First-principles data

Task: estimate the PBEsol result for alpha-Ge₃N₄ ((0001)-plane biaxial strain: -0.8%).
Answer: theoretical minimum direct band gap 2.247 eV

Task: estimate the PBE0@PBE result for a two-dimensional crystal of Sb₂S₃.
Answer: theoretical minimum direct band gap 2.019 eV